hybrid DFT (HSE06) gives interstitial Na in BN (F-43m) (in the lowest form on its migration path) (remark: not checked against measurements) a diagonal component of the isotropic elastic dipole tensor, P_11 = P_22 = P_33 (charge state +1, E_F at VBM, positive for lattice expansion) of 32.8 eV.

DFT (r2SCAN) gives a Sn substitutional in fcc Rh (remark: the same calculation in PBEsol missed its lab check) an isotropic elastic dipole (positive for lattice expansion) of 9.6 eV.

DD-r2SCAN predicts that a Bi substitutional in diamond cubic Si (Fd-3m, no. 227) (lowest-energy configuration for each charge state) has a principal value of the isotropic elastic dipole tensor, P, for q = 0 (positive = expansive) of 8.4 eV.

DFT (PBEsol) gives Mo on Al's site in Al (Fm-3m) (remark: this method missed its lab check) an isotropic elastic dipole (positive for lattice expansion) of -2.6 eV.

RPBE predicts that a Re substitutional in face-centered cubic Au (remark: the same calculation in PBEsol missed its lab check) has an isotropic elastic dipole (positive for lattice expansion) of -2.1 eV.

DFT (r2SCAN) predicts that a Ru-for-Ti substitution in B1 TiC (remark: not checked against measurements) has an isotropic elastic dipole (positive for lattice expansion) of -2.4 eV.

DFT (r2SCAN) gives a monovacancy in fcc Cu (remark: the same calculation in PBEsol missed its lab check) an isotropic elastic dipole (positive for lattice expansion) of -3.9 eV.

RPBE gives an Y-for-Zr substitution in rock-salt ZrN (Fm-3m, no. 225) (remark: not checked against measurements) an isotropic elastic dipole (positive for lattice expansion) of 6.3 eV.

DFT (r2SCAN) gives a Ti substitutional in cubic W (Im-3m, no. 229) (remark: the same calculation in PBEsol missed its lab check) an isotropic elastic dipole (positive for lattice expansion) of -1.1 eV.

DFT (PBEsol) gives a vanadium substitutional in cubic Ni (Fm-3m, no. 225) (remark: the same calculation in RPBE missed its lab check) an isotropic elastic dipole (positive for lattice expansion) of 1.8 eV.

DFT (PBEsol) predicts that a W substitutional in cubic Pt (Fm-3m, no. 225) (remark: this method missed its lab check) has an isotropic elastic dipole (positive for lattice expansion) of 0.2 eV.

DFT (r2SCAN) predicts that a C-for-Si substitution in cubic NiSi2 (Fm-3m, no. 225) (remark: not checked against measurements) has an isotropic elastic dipole (positive for lattice expansion) of -7.6 eV.

RPBE predicts that a Cl-for-N substitution in rock-salt TiN (Fm-3m, no. 225) (remark: not checked against measurements) has an isotropic elastic dipole (positive for lattice expansion) of 21.1 eV.

DFT (r2SCAN) gives Mn on Co's site in fluorite-type CoSi2 (Fm-3m) (remark: not checked against measurements) an isotropic elastic dipole (positive for lattice expansion) of 5.6 eV.

HSEsol predicts that a Li-for-Mg substitution in cubic MgO (Fm-3m, no. 225) (lowest-energy configuration for each charge state) (remark: not checked against measurements) has a diagonal component of the isotropic elastic dipole tensor, P_11 = P_22 = P_33 (charge state -1, E_F at VBM, positive for lattice expansion) of 0.2 eV.

DD-r2SCAN predicts that a N substitutional in diamond-cubic Ge (lowest-energy configuration for each charge state) has a diagonal component of the isotropic elastic dipole tensor, P_11 = P_22 = P_33 (charge state +1, E_F at VBM, positive for lattice expansion) of -10.9 eV.

RPBE predicts that Zr on Al's site in B2 NiAl (Pm-3m) (remark: not checked against measurements) has an isotropic elastic dipole (positive for lattice expansion) of 9.9 eV.

hybrid DFT (HSE06) predicts that the Na interstitial in zinc-blende InP (F-43m, no. 216) (in the most stable geometry along its diffusion pathway) (remark: the same calculation in r2SCAN missed its lab check) has a diagonal component of the isotropic elastic dipole tensor, P_11 = P_22 = P_33 (charge state +1, E_F at VBM, positive for lattice expansion) of 7.2 eV.

DFT (PBEsol) predicts that a Sb-for-Sc substitution in L12 Al3Sc (remark: not checked against measurements) has an isotropic elastic dipole (positive for lattice expansion) of 6.4 eV.

DFT (r2SCAN) gives a C-for-As substitution in cubic BAs (F-43m, no. 216) (lowest-energy configuration for each charge state) (remark: not checked against measurements) a diagonal component of the isotropic elastic dipole tensor, P_11 = P_22 = P_33 (charge state -1, E_F at VBM, positive for lattice expansion) of -14.9 eV.

DFT (r2SCAN) gives B on Ga's site in zinc-blende GaAs (F-43m) (in its lowest form at each charge) a principal value of the isotropic elastic dipole tensor, P, for q = 0 (positive = expansive) of -9.7 eV.

DFT (PBEsol) predicts that the Ca interstitial in zinc-blende SiGe (F-43m, no. 216) (chemically ordered alloy, most stable configuration on the diffusion path) (remark: not checked against measurements) has a diagonal component of the isotropic elastic dipole tensor, P_11 = P_22 = P_33 (charge state +2, E_F at VBM, positive for lattice expansion) of 13.3 eV.

DFT (PBEsol) gives a Nb substitutional in fcc Ir (Fm-3m, no. 225) (remark: this method missed its lab check) an isotropic elastic dipole (positive for lattice expansion) of 6.2 eV.

DFT (PBEsol) predicts that Sb on Al's site in B2 RuAl (Pm-3m) (remark: not checked against measurements) has an isotropic elastic dipole (positive for lattice expansion) of 8.3 eV.

RPBE predicts that a Cr substitutional in face-centered cubic Ag (remark: the same calculation in PBEsol missed its lab check) has an isotropic elastic dipole (positive for lattice expansion) of -0.7 eV.

DFT (r2SCAN) gives a P-for-Si substitution in 3C-SiC (F-43m, no. 216) (lowest-energy configuration for each charge state) (remark: not checked against measurements) a diagonal component of the isotropic elastic dipole tensor, P_11 = P_22 = P_33 (charge state +1, E_F at VBM, positive for lattice expansion) of -3.5 eV.

DFT (r2SCAN) gives a monovacancy in alpha-Ta (remark: the same calculation in PBEsol missed its lab check) an isotropic elastic dipole (positive for lattice expansion) of -10.2 eV.